Q: What does GGA-PBEsol give for GaAlN<sub>2</sub> (space group P4/mmm, #123)?
A: The ΔH<sub>f</sub> is -0.75 eV atom⁻¹.

In experiments on Al2O3 (rhombohedral, R-3c), the formation enthalpy is -1675.7 kJ/mol, or -3.4735 eV/atom (298 K).
Task: estimate the PBE+D3(BJ) result for θ-alumina (remark: doubtful: it includes the strain energy of another functional's geometry).
Answer: ΔH<sub>f</sub> -3.08 eV atom⁻¹